{"compound": "gas-phase reaction Si(SiMe3)(OMe)3 → Si(OMe)3 + SiMe3", "method": "a collision-limit estimate on CCSD(T)//PBE0-D3(BJ)", "remark": "not checked against measurements", "log10 of an upper bound on the high-pressure rate constant in s⁻¹ (200 °C)": -18.6, "log10 of an upper bound on the high-pressure rate constant in s⁻¹ (300 °C)": -12.0, "log10 of an upper bound on the high-pressure rate constant in s⁻¹ (400 °C)": -7.4}
{"compound": "the gas-phase reaction BCl2I → BClI + Cl", "method": "a collision-limit estimate on r2SCAN-D4//PBE0-D3(BJ)", "remark": "not checked against measurements", "log10 of an upper bound on the high-pressure rate constant in s⁻¹ (200 °C)": -35.0, "log10 of an upper bound on the high-pressure rate constant in s⁻¹ (300 °C)": -25.9, "log10 of an upper bound on the high-pressure rate constant in s⁻¹ (400 °C)": -19.5}
{"compound": "the gas-phase reaction SiHEt3 → SiHEt2 + Et", "method": "a collision-limit estimate on r2SCAN-D4//PBE0-D3(BJ)", "remark": "not checked against measurements", "log10 of an upper bound on the high-pressure rate constant in s⁻¹ (200 °C)": -15.8, "log10 of an upper bound on the high-pressure rate constant in s⁻¹ (300 °C)": -9.5, "log10 of an upper bound on the high-pressure rate constant in s⁻¹ (400 °C)": -5.0}
{"compound": "gas-phase reaction B(SiH3)Cl2 → BCl2 + SiH3", "method": "a collision-limit estimate on ωB97M(2)//PBE0-D3(BJ)", "remark": "not checked against measurements", "log10 of an upper bound on the high-pressure rate constant in s⁻¹ (200 °C)": -22.3, "log10 of an upper bound on the high-pressure rate constant in s⁻¹ (300 °C)": -15.4, "log10 of an upper bound on the high-pressure rate constant in s⁻¹ (400 °C)": -10.5}
{"compound": "the gas-phase reaction BCl2(dmp) → BCl2 + dmp", "system": "dmp: 3-dimethylaminopropyl", "method": "a collision-limit estimate on CCSD(T)//PBE0-D3(BJ)", "remark": "not checked against measurements", "log10 of an upper bound on the high-pressure rate constant in s⁻¹ (200 °C)": -37.1, "log10 of an upper bound on the high-pressure rate constant in s⁻¹ (300 °C)": -26.8, "log10 of an upper bound on the high-pressure rate constant in s⁻¹ (400 °C)": -19.6}
{"compound": "the gas-phase reaction W(CO)5(CNMe) → W(CO)4(CNMe) + CO", "system": "CNMe: methyl isocyanide", "method": "a collision-limit estimate on PBE0-D3(BJ)", "remark": "not checked against measurements", "log10 of an upper bound on the high-pressure rate constant in s⁻¹ (200 °C)": -2.4, "log10 of an upper bound on the high-pressure rate constant in s⁻¹ (300 °C)": 1.4, "log10 of an upper bound on the high-pressure rate constant in s⁻¹ (400 °C)": 4.1}
{"compound": "gas-phase reaction BCl2(NH2) → BCl(NH2) + Cl", "method": "a collision-limit estimate on ωB97M(2)//PBE0-D3(BJ)", "remark": "not checked against measurements", "log10 of an upper bound on the high-pressure rate constant in s⁻¹ (200 °C)": -38.6, "log10 of an upper bound on the high-pressure rate constant in s⁻¹ (300 °C)": -28.8, "log10 of an upper bound on the high-pressure rate constant in s⁻¹ (400 °C)": -22.0}
{"compound": "gas-phase reaction BCl2 → BCl + Cl", "method": "a collision-limit estimate on PBE0-D3(BJ)", "remark": "not checked against measurements", "log10 of an upper bound on the high-pressure rate constant in s⁻¹ (200 °C)": -25.1, "log10 of an upper bound on the high-pressure rate constant in s⁻¹ (300 °C)": -18.0, "log10 of an upper bound on the high-pressure rate constant in s⁻¹ (400 °C)": -13.0}
{"compound": "gas-phase reaction Ti(SiCl3)Cl3 → TiCl3 + SiCl3", "method": "a collision-limit estimate on ωB97M(2)//PBE0-D3(BJ)", "remark": "not checked against measurements", "log10 of an upper bound on the high-pressure rate constant in s⁻¹ (200 °C)": -0.4, "log10 of an upper bound on the high-pressure rate constant in s⁻¹ (300 °C)": 3.2, "log10 of an upper bound on the high-pressure rate constant in s⁻¹ (400 °C)": 5.7}
{"compound": "gas-phase reaction ZrCl3(OSiMe3) → ZrCl3 + OSiMe3", "method": "a collision-limit estimate on PBE0-D3(BJ)", "remark": "not checked against measurements", "log10 of an upper bound on the high-pressure rate constant in s⁻¹ (200 °C)": -41.0, "log10 of an upper bound on the high-pressure rate constant in s⁻¹ (300 °C)": -30.5, "log10 of an upper bound on the high-pressure rate constant in s⁻¹ (400 °C)": -23.1}
{"compound": "gas-phase reaction Zr(SMe)4 → Zr(SMe)3 + SMe", "method": "a collision-limit estimate on CCSD(T)//PBE0-D3(BJ)", "remark": "not checked against measurements", "log10 of an upper bound on the high-pressure rate constant in s⁻¹ (200 °C)": -20.7, "log10 of an upper bound on the high-pressure rate constant in s⁻¹ (300 °C)": -13.8, "log10 of an upper bound on the high-pressure rate constant in s⁻¹ (400 °C)": -9.0}
{"compound": "gas-phase reaction AlH2(CF3) → AlH2 + CF3", "method": "a collision-limit estimate on PBE0-D3(BJ)", "remark": "not checked against measurements", "log10 of an upper bound on the high-pressure rate constant in s⁻¹ (200 °C)": -16.5, "log10 of an upper bound on the high-pressure rate constant in s⁻¹ (300 °C)": -10.7, "log10 of an upper bound on the high-pressure rate constant in s⁻¹ (400 °C)": -6.5}
{"compound": "gas-phase reaction LaCp2(iPr) → LaCp2 + iPr", "method": "a collision-limit estimate on PBE0-D3(BJ)", "remark": "not checked against measurements", "log10 of an upper bound on the high-pressure rate constant in s⁻¹ (200 °C)": -4.7, "log10 of an upper bound on the high-pressure rate constant in s⁻¹ (300 °C)": -0.5, "log10 of an upper bound on the high-pressure rate constant in s⁻¹ (400 °C)": 2.5}
{"compound": "gas-phase reaction Ge(NMe2)3(OiPr) → Ge(NMe2)3 + OiPr", "method": "a collision-limit estimate on ωB97M-V//PBE0-D3(BJ)", "remark": "not checked against measurements", "log10 of an upper bound on the high-pressure rate constant in s⁻¹ (200 °C)": -22.2, "log10 of an upper bound on the high-pressure rate constant in s⁻¹ (300 °C)": -14.8, "log10 of an upper bound on the high-pressure rate constant in s⁻¹ (400 °C)": -9.6}
{"compound": "gas-phase reaction PtF2 → PtF + F", "method": "a collision-limit estimate on ωB97M-V//PBE0-D3(BJ)", "remark": "not checked against measurements; spin-orbit coupling is treated only roughly", "log10 of an upper bound on the high-pressure rate constant in s⁻¹ (200 °C)": -28.3, "log10 of an upper bound on the high-pressure rate constant in s⁻¹ (300 °C)": -20.4, "log10 of an upper bound on the high-pressure rate constant in s⁻¹ (400 °C)": -14.8}
{"compound": "gas-phase reaction AlMe2Cl(CO) → AlMe2Cl + CO", "method": "a collision-limit estimate on ωB97M-V//PBE0-D3(BJ)", "remark": "not checked against measurements; at the collision or kT/h limit", "log10 of an upper bound on the high-pressure rate constant in s⁻¹ (200 °C)": 13.0}